First-principles data

| Crystal | Method | Remark | Harmonic free energy of adsorption at 10 Pa (200 °C) [eV] | Harmonic free energy of adsorption at 10 Pa (300 °C) [eV] | Harmonic free energy of adsorption at 10 Pa (400 °C) [eV] |
|---|---|---|---|---|---|
| IrCl(CO)3 adsorbed on Si-terminated IrSi(011) (axes b < a < c) | RPBE//rev-vdW-DF2 | the same calculation in rev-vdW-DF2 missed its lab check on binding energies; some starts fell apart, so it may be short-lived | -0.16 | 0.12 | 0.40 |
| WF5 adsorbate on W(110) | r²SCAN+rVV10//rev-vdW-DF2 | the same calculation in rev-vdW-DF2 missed its lab check on binding energies | -2.83 | -2.52 | -2.21 |